Calculated properties

harmonic transition-state theory on RPBE//rev-vdW-DF2 gives the cleavage of adsorbed SiHCl₃ into adsorbed SiHCl₂ and one Cl adatom on the Si-terminated (021) face of TiSi₂ in the C49 structure (lattice constants ordered a < c < b) (remark: a lower path, on which other bonds change too, may exist; the saddle is mainly another motion than the bond's breaking; further bonds break past the saddle; the reactant is unbound in this method, so this means little) a 200 °C forward rate constant, log10(k/s⁻¹) of 3.4, a 300 °C forward rate constant, log10(k/s⁻¹) of 4.9 and a 400 °C forward rate constant, log10(k/s⁻¹) of 5.9.
harmonic transition-state theory on rev-vdW-DF2 predicts that scission of surface-bound Ir(CH₂CHCH₂)₂(CH₂CCH₂) into surface-bound Ir(CH₂CHCH₂)₂ and CH₂CCH₂ on Ir(211) (remark: this method missed its lab check on barriers) has a 200 °C forward rate constant, log10(k/s⁻¹) of 11.9, a 300 °C forward rate constant, log10(k/s⁻¹) of 12.1, a 400 °C forward rate constant, log10(k/s⁻¹) of 12.3 and a log10 of the site-normalized backward rate constant in s⁻¹ at unit coverages, 300 °C of 8.0.
harmonic transition-state theory on rev-vdW-DF2 predicts that the decomposition of surface-bound MoO₂Br₂ to surface-bound MoO₂Br and bromine adatom on Mo(111) (remark: this method missed its lab check on barriers; the barrier may be too low, as DFT didn't follow the whole path; it probably has a faster way to split) has a 200 °C forward rate constant, log10(k/s⁻¹) of 11.7, a 300 °C forward rate constant, log10(k/s⁻¹) of 11.8, a 400 °C forward rate constant, log10(k/s⁻¹) of 11.9, a log10 of the site-normalized backward rate constant in s⁻¹ at unit coverages, 300 °C of 6.3 and a reactive sticking coefficient at 300 °C (log10) of 0.0.
harmonic transition-state theory on rev-vdW-DF2 gives the dissociation RuO(Me-amd)* → RuO* + Me-amd* on the Ru(101̄5) surface (Me-amd: N,N'-dimethylacetamidinate) (remark: this method missed its lab check on barriers; the barrier may be too low, as DFT didn't follow the whole path) a 200 °C forward rate constant, log10(k/s⁻¹) of 5.2, a 300 °C forward rate constant, log10(k/s⁻¹) of 6.6, a 400 °C forward rate constant, log10(k/s⁻¹) of 7.6 and a log10 of the site-normalized backward rate constant in s⁻¹ at unit coverages, 300 °C of 2.5.